DFT results

amorphous Ga-Zn-O with Ga:Zn = 5:1, O atom (bonded to 2 Ga and 1 Zn; 3.93 Å from the defect) at interstitial H (charge +1; as a hydroxyl; nearest metals Ga at 2.5 Å, Ga at 2.6 Å, Ga at 2.6 Å, Ga at 2.7 Å and Ga at 3.3 Å) by DFT-r2SCAN (remark: such values missed their lab check; a learned potential made the glass; includes a lasting rearrangement of the glass) => quadrupole coupling C_Q of ¹⁷O 6.08 MHz, field-gradient asymmetry η 0.84
V_O–F complex near the a-La₂O₃/a-SiO₂ interface, 1.8 Å into the amorphous La2O3 from interface 1 by DFT-HSE06 (remark: one site in one model) => net spin moment (charge state +1) 0.00 μB, length of the F atom's shortest bond, to La (charge state +1) 2.363 Å, intrinsic atomic orbital (IAO) charge of the F atom (charge state +1) -0.50 e
amorphous HfO₂ with a surface fluorine density of 6.7 nm⁻², Cl atom (bonded to Ti; Cl-Ti 2.19 Å) of intact adsorbed TiCl4, coverage 0.84 per nm² by r2SCAN ΔSCF on r2SCAN+rVV10 geometries (remark: not checked against measurements; one small patch, and a learned potential made the glass; the surface is metastable, as it has a lower form; a bond of the surface opens) => core-level Cl 2p3/2 binding-energy shift (relative to Cl bonded to Ti in gaseous TiCl4) -1.90 eV, initial-state part of the Cl 2p3/2 shift (relative to Cl bonded to Ti in gaseous TiCl4) -0.58 eV, final-state (screening) part of the Cl 2p3/2 shift (relative to Cl bonded to Ti in gaseous TiCl4) -1.32 eV
amorphous In-Zn-O with In:Zn = 1:5, H atom (neighbours Zn at 1.56 Å (which has 3 O), Zn at 1.93 Å (4 O), Zn at 2.07 Å (3 O); nearest O at 2.34 and 2.68 Å) at an O vacancy holding one H (charge -1; as H on metal; the missing O was bonded to 1 In and 3 Zn; nearest metals Zn at 1.6 Å, Zn at 1.9 Å, In at 2.1 Å, Zn at 2.5 Å and Zn at 3.1 Å) by HSE06 on r2SCAN geometries (remark: such values missed their lab check, which had only other elements; a learned potential made the glass; it may ionize in a larger cell; metals trap two of the electrons, and in HSE06 such forms are almost never as stable as charge +1) => quadrupole coupling C_Q of ²H 0.066 MHz, field-gradient asymmetry η 0.40
gas-phase dissociative ionization e⁻ + Al(OH)(Me-amd)2 → Al(Me-amd)2⁺ + OH + 2 e⁻, Me-amd: N,N'-dimethylacetamidinato by r2SCAN-D4//ωB97X-D3(BJ) (remark: not checked against measurements) => thermochemical threshold energy at 0 K 9.19 eV
C-type Y₂O₃, substitutional Zr on the Y site next to the O self-interstitial, in its lowest form at each charge by DFT-r2SCAN (remark: one charge would lose its carrier to a band; not checked against measurements) => transition level above valence band (-1/-2) 4.78 eV, pressure coefficient of the transition level's height above the valence band (-1/-2) 24 meV/GPa, pressure coefficient of the transition level's depth below the conduction band (-1/-2) 4 meV/GPa
amorphous In-Ga-O with In:Ga = 3:1, O atom (bonded to 2 In and 1 Ga; to 1 In and 2 Ga without the defect; 2.62 Å from the defect) at interstitial H (charge -1; as a hydroxyl; nearest metals In at 2.6 Å, In at 2.6 Å, In at 2.7 Å, In at 2.7 Å and In at 3.1 Å) by DFT-r2SCAN (remark: not checked against measurements; a learned potential made the glass; metals trap two of the electrons, and in HSE06 such forms are almost never as stable as charge +1; includes a lasting rearrangement of the glass; without the cell's charged background, about 0.2 eV higher per unit of positive charge; with the core hole its sign may differ) => initial-state O 1s binding-energy shift (relative to its element's mean in the defect-free film) -0.29 eV, initial-state O 1s binding-energy shift (relative to the same atom without the defect) -0.35 eV
(11-20) face of 4H-SiC terminated by hydrogen, neutral P atom on C's site, 1.07 nm² cell by rev-vdW-DF2//r2SCAN+rVV10 (remark: r2SCAN+rVV10 missed its lab check) => segregation energy from the fifth atomic layer to the top atomic layer (negative if favourable) -1.09 eV, segregation energy from the fifth atomic layer to the second atomic layer (negative if favourable) -0.36 eV, segregation energy from the fifth atomic layer to the third atomic layer (negative if favourable) -0.04 eV, segregation energy from the fifth atomic layer to the fourth atomic layer (negative if favourable) -0.02 eV, segregation energy from the fifth atomic layer to the top atomic layer, with that site's H gone to the gas as ½ H2 (negative if favourable) -2.58 eV
gaseous Nb(iPr)F4, name: tetrafluoro(isopropyl)niobium by ωB97M-V//ωB97X-D3(BJ) => change in the cation's energy on relaxing from the neutral's geometry -1.20 eV, change in the anion's energy on relaxing from the neutral's geometry -0.59 eV
amorphous 2:1:2 indium-gallium-zinc oxide, In atom (bonded to 6 O; to 5 O without the defect; 3.84 Å from the defect) at an O vacancy holding one H (charge -1; as H on metal; the missing O was bonded to 3 In and 1 Zn; nearest metals In at 1.8 Å, In at 2.2 Å, Zn at 2.2 Å, In at 2.3 Å and Zn at 3.7 Å) by HSE06 on r2SCAN geometries (remark: such values missed their lab check, which had only other elements; a learned potential made the glass; it may ionize in a larger cell; metals trap two of the electrons, and in HSE06 such forms are almost never as stable as charge +1) => quadrupole coupling C_Q of ¹¹⁵In -287 MHz
amorphous In-Ga oxide (In:Ga = 1:5), Ga atom (bonded to 5 O; 3.40 Å from the defect) at an O vacancy holding one H (charge +1; as H on metal; the missing O was bonded to 3 Ga; nearest metals Ga at 1.9 Å, Ga at 2.2 Å, Ga at 2.5 Å, Ga at 3.4 Å and Ga at 3.4 Å) by DFT-r2SCAN (remark: not checked against measurements; a learned potential made the glass; includes a lasting rearrangement of the glass; without the cell's charged background, about 0.2 eV higher per unit of positive charge; with the core hole its sign may differ) => initial-state Ga 1s binding-energy shift (relative to its element's mean in the defect-free film) 0.02 eV, initial-state Ga 1s binding-energy shift (relative to the same atom without the defect) 0.09 eV
intermediate in the insertion BCl₃(g) + GeH₂(g) → BCl₂GeH₂Cl(g), singlet, with both the old and the new bonds, off the path by ωB97X-D3(BJ) => entropy at 298 K and 1 bar relative to the separated reactants -143.3 J/(mol K), B-H distance (additional bond between the two reactants) 1.31 Å, B-H Mayer bond order (additional bond between the two reactants) 0.57, total Hirshfeld charge on the first reactant's atoms -0.17 e
the gas-phase oxidative addition IrCp(CO) + GeH4 → IrH(GeH3)Cp(CO) by PBE0-D3(BJ)//ωB97X-D3(BJ) (remark: the same calculation in ωB97M-V missed its lab check on activation energies; strong spin-orbit coupling is left out) => activation enthalpy at 298 K (from separated reactants, triplet path) 0.4 kJ/mol
amorphous In-Ga oxide (In:Ga = 1:2), O atom (bonded to 1 In and 2 Ga; 2.82 Å from the defect) at interstitial H (charge +1; as a hydroxyl; nearest metals Ga at 2.4 Å, In at 2.8 Å, Ga at 2.8 Å, In at 3.0 Å and Ga at 3.1 Å) by DFT-r2SCAN (remark: not checked against measurements; a learned potential made the glass; without the cell's charged background, about 0.2 eV higher per unit of positive charge; with the core hole its sign may differ) => initial-state O 1s binding-energy shift (relative to its element's mean in the defect-free film) -0.06 eV, initial-state O 1s binding-energy shift (relative to the same atom without the defect) 0.10 eV
*SiH₃SiH₂ decomposition to *SiH₃ + *SiH₂ over the Si-terminated (110) facet of Mo₃Si already covered by 5.9 O adatoms per nm², 1.35 nm² cell by RPBE//rev-vdW-DF2 (remark: the layer rearranges into a higher form than its reference, and a lower one may exist; an adsorbate has partly split) => activation barrier from the adsorbed reactant 0.41 eV
Mo_Zn-doped MgZnO₂ (Pmc2_1, 3.12% of Zn sites, 6.6×10^20 cm^-3), ordered alloy, periodic array of neutral dopants, at the undoped r2SCAN lattice, site symmetry 1, no spin-orbit coupling by LAK on r2SCAN geometries (remark: not checked against measurements; another form is close in energy, and other methods may prefer it) => Fermi level above the conduction band edge (undoped host with as many electrons in rigid bands) 0.740 eV, density of states at the Fermi level (undoped host with as many electrons in rigid bands) 1.6e+21 per eV per cm³
supported Mo_2 cluster on bare GaN(10-10), lowest form found, unreacted with the surface by rev-vdW-DF2 (remark: the same calculation in r2SCAN+rVV10 missed its lab check; the intact adatom is only metastable) => binding energy per atom against isolated adatoms (positive if bound) 1.12 eV, energy to detach one atom as an isolated adatom 2.23 eV
ZrN (Fm-3m), in shear on (110) along [1-10], other stresses relaxed by DFT-r2SCAN (remark: not checked against measurements; approximate; only a few wavevectors were tested) => true stress at the first instability (by a soft phonon) 22.5 GPa, engineering shear strain at the first instability 12.0 %
c-BN, substitutional Mg on the B site next to H at an interstitial site, charge +1, spin 1/2, about Cs symmetry, nucleus: N with 4 B at 1.55 to 1.57 Å, 2.36 Å from the atom with the most spin by r2SCAN on HSE06 geometries (remark: probably depends on the cell's size; in a test radical the isotropic part was over 25% off the all-electron value) => isotropic ¹⁴N hyperfine coupling a 4.20 MHz, axial ¹⁴N hyperfine coupling b (A∥ = a + 2b) 3.02 MHz
wet-etch step in which aqueous HF₂⁻ and NH₄⁺ together break the Ge-Si bond of the SiGe model Ge(OH)₃-SiH₃, 3 further explicit waters, etchant at 1 mol/L, its parts already together, an alternative to the lowest path found, associative path by r2SCAN-D4/SMD//B3LYP-D4 (remark: this method missed its lab check; ωB97M-V's barriers for Ge and SiGe are far above those from measured etch rates) => Gibbs energy barrier at 25 °C (largest rise from the reactants or any minimum reached first) 153.6 kJ/mol
H₂O* → OH* + H* on acac-precovered Rh(111) (1.9 acac/nm²), 1.57 nm² cell, acac: acetylacetonate by r2SCAN+rVV10//rev-vdW-DF2 (remark: not checked against measurements; the slab's lower magnetic state isn't used) => reaction energy (each species adsorbed separately) 0.16 eV
w-AlN, substitutional Sc on the Al site next to an Al monovacancy, charge 0, spin 3/2, about Cs symmetry, nucleus: N with 2 Al at 1.83 Å and 1 Sc at 2.00 Å, 3.23 Å from the atom with the most spin by r2SCAN on HSE06 geometries (remark: in a test radical the isotropic part was over 25% off the all-electron value) => isotropic ¹⁴N hyperfine coupling a 13.7 MHz, axial ¹⁴N hyperfine coupling b (A∥ = a + 2b) 6.73 MHz
CH₃-capped (101) facet of SiO₂ in the α-cristobalite phase with 4.9 Si–CH₃ bonds per nm², surface C atom (bonded to 2 H and Si, and to C of the adsorbate; 0.5 Å below the adsorbate-free surface's top heavy atom) beside reacted CF2 (turned into CHF2 (with H from the slab, on C)), coverage 0.61 per nm² by r2SCAN+rVV10 (remark: other products may be lower) => bond length C-H 1.09 Å, bond length C-Si 1.86 Å, bond length C-C (to the adsorbate) 1.50 Å
hydroxylated α-Al₂O₃(0001) with 15.3 bridging OH per nm², reaction O-H* + Nb(OEt)5 → O-Nb(OEt)4* + EtOH (first ligand exchange), 1.37 nm² cell by r2SCAN+rVV10 (remark: charges from the smooth valence density) => Bader charge of the reacting Nb atom at the transition state 2.87 e